Calculated properties

rVV10 predicts that a neutral Te vacancy defect (site 1 of 4) in ordered MoS0.5Se0.5Te (space group Cm) (24-atom supercell, elemental reference states) has an energy of formation of 2.4 eV. PBEsol gives a neutral Cr vacancy in MnCr2O4 (space group I41md) (28-atom cell, from the pure elements) an energy of formation of 3.2 eV. PBEsol predicts that a neutral Ti antisite on the Sr site in O2SeSrTi (space group P4mm) (30-atom supercell, elemental reference states) has an energy of formation of 1.4 eV. r2SCAN predicts that a neutral interstitial N atom in ordered Hf0.5Ti0.5MoSi2 (space group Pm) (32-atom supercell, elemental reference states) (remark: doubtful) has an energy of formation of 0.5 eV. LDA gives a neutral Hg antisite on the Zn site in HgMgTe3Zn (space group P3m1) (24-atom supercell, elemental reference states) (remark: doubtful: it includes the strain energy of another functional's geometry) an energy of formation of 0.2 eV. PBEsol predicts that a neutral Sr vacancy (9-fold site) in SrTiO3 (space group P63/mmc) (30-atom cell, from the pure elements) has an energy of formation of 9.1 eV. PBE+D3(BJ) gives a neutral Sn self-interstitial in ordered SnS1.75Se0.25 (space group Pm) (24-atom supercell, elemental reference states) (remark: doubtful) an energy of formation of 0.5 eV. PBEsol gives a neutral Na self-interstitial in Ag2Cl5Na3 (space group Immm) (30-atom supercell, elemental reference states) an energy of formation of -0.2 eV. LDA gives a neutral C self-interstitial in C3W2Zr2 (space group R3m) (28-atom supercell, elemental reference states) (remark: doubtful: it includes the strain energy of another functional's geometry) an energy of formation of 0.0 eV. LDA gives a neutral Mn antisite on the Ni site in MnNiO6Ti2 (space group R3) (40-atom supercell, elemental reference states) (remark: doubtful: it includes the strain energy of another functional's geometry) an energy of formation of -1.7 eV. optB86b-vdW gives a neutral Se antisite on the W site in ordered W0.5Mo0.5Se2 (space group P-6m2) (24-atom supercell, elemental reference states) (remark: doubtful: it includes the strain energy of another functional's geometry) an energy of formation of 4.9 eV. MACE-MPA-0 (machine-learned potential) gives a neutral interstitial O atom in BCLi (space group P63/mmc) (54-atom supercell, elemental reference states) an energy of formation of -0.8 eV.